Calculated properties

- triclinic Cs3 Ni1 O6 in P-1, #2: r²SCAN+U largest atomic moment 0.80 μB, magnetisation 0.00 T, lead of parallel spins over the best other order -3 meV per magnetic atom
- cubic zinc manganese iron oxide (ZnMnFe4O8) in F-43m, #216: r²SCAN+U largest atomic moment 4.00 μB, magnetisation 1.14 T, lead of parallel spins over the best other order -113 meV per magnetic atom [experiment: Mn0.5Zn0.5Fe2O4 (alloy, Fd-3m): saturation magnetisation = 0.25 T (ceramic)]
- rhombohedral As1 N4 U3 in R-3m, #166: DFT (r2SCAN) largest atomic moment 0.92 μB, magnetisation 0.28 T, size of the spin polarisation at Fermi level 100 %, lead of parallel spins over the best other order 10 meV per magnetic atom
- tetragonal intermetallic La6Co13Bi in I4/mcm, #140: DFT (r2SCAN) largest atomic moment 1.89 μB, magnetisation 0.62 T, size of the spin polarisation at Fermi level 38 %, lead of parallel spins over the best other order 12 meV per magnetic atom